Calculated properties

RbBaScSi3O9 (P21/c), interstitial H / r²SCAN with HSE06 band edges / transition level above valence band (+1/-1) 4.24 eV / transition level below conduction band (+1/-1) 2.27 eV
Ag₂ZnSiTe₄ (I4̄), substitutional lithium on the zinc site (Li_Zn) / HSE / transition level above valence band (0/-1) 0.04 eV / transition level below conduction band (0/-1) 1.51 eV